monoclinic HfO2, B in an interstitial position, net spin 1 μB at charge +2 and 0 μB at charge +1, in a metastable form at charge +1; DD-r2SCAN (remark: one charge is never the lowest (negative U); such values missed their lab check); emission width at 0 K (electron capture at charge +2): 0.53 eV